Zn₂Rh₂Ba [#139], neutral native Rh interstitial, 25-atom cell / HSE06 / mean density of states in a window of roughly ±0.4 eV centred on EF: 0.297 states/eV per atom
Ni₄PtFe₃ [#47], neutral antisite Ni on the Pt sublattice, 32-atom cell / PBEsol / mean density of states in a window of roughly ±0.4 eV centred on EF: 0.941 states/eV per atom / spin polarization P close to the Fermi level: -49.71 % / total spin moment per cell: 44.67 μB / maximum local spin moment: 2.909 μB
Cu3SbS4 [Pmn21], Hg substituting for Cu (site 1 of 2), 1 in 12 / BEEF-vdW / mean density of states in a window of roughly ±0.4 eV centred on EF: 0.371 states/eV per atom
Ni₈Ta [#139], Fe dopant on a Ni site (next to 11 Ni and 1 Ta), 1 in 24 / PBEsol / mean density of states in a window of roughly ±0.4 eV centred on EF: 1.137 states/eV per atom / spin polarization P close to the Fermi level: -22.40 % / total spin moment per cell: 6.633 μB / maximum local spin moment: 2.597 μB
alpha′-InAg₃ [#221], Cu dopant on an In site, 1 in 8 / PBEsol / mean density of states in a window of roughly ±0.4 eV centred on EF: 0.296 states/eV per atom
AlMn₄C₂As [#187], Si dopant on a C site, 1 in 8 / PBEsol / mean density of states in a window of roughly ±0.4 eV centred on EF: 0.629 states/eV per atom / spin polarization P close to the Fermi level: -12.44 % / total spin moment per cell: 23.49 μB / maximum local spin moment: 1.804 μB
Co₃Ru [#187], neutral Ru vacancy, 36-atom cell / r2SCAN+rVV10 / mean density of states in a window of roughly ±0.4 eV centred on EF: 0.994 states/eV per atom / spin polarization P close to the Fermi level: -37.39 % / maximum local spin moment: 1.935 μB
Pd₂V₂C [#166] / PBEsol / mean density of states in a window of roughly ±0.4 eV centred on EF: 0.874 states/eV per atom
YSc2Zn [P4/mmm] / SG4 / mean density of states in a window of roughly ±0.4 eV centred on EF: 1.293 states/eV per atom
CoMn₇ [#225], Cu dopant on a Co site, 1 in 4 / PBEsol / mean density of states in a window of roughly ±0.4 eV centred on EF: 1.414 states/eV per atom
Mo₃Si₄ [#139] / r2SCAN / mean density of states in a window of roughly ±0.4 eV centred on EF: 0.249 states/eV per atom
Al₅Ag₄ [#12], Pd dopant on an Ag site (next to 5 Ag and 7 Al), 1 in 12 / r2SCAN / mean density of states in a window of roughly ±0.4 eV centred on EF: 0.282 states/eV per atom